Ba2ZrTiO6 in Pmm2 by MACE-MPA-0 (machine-learned potential) -> formation energy per atom -3.30 eV atom⁻¹
Fe₃Si in No. 221 by GGA-PBEsol -> formation energy per atom -0.31 eV atom⁻¹ [experimental value: Fe3Si (Fm-3m): formation enthalpy -93.72 kJ/mol]
rock-salt ZnO in Fm-3m by GGA-PBE (remark: doubtful: it includes the strain energy of another functional's geometry) -> formation energy per atom -1.27 eV atom⁻¹ [experimental value: ZnO (wurtzite, P63mc): formation enthalpy -83.17 kcal/mol]
SnBi in P63/mmc by GGA-PBE -> formation energy per atom 0.08 eV atom⁻¹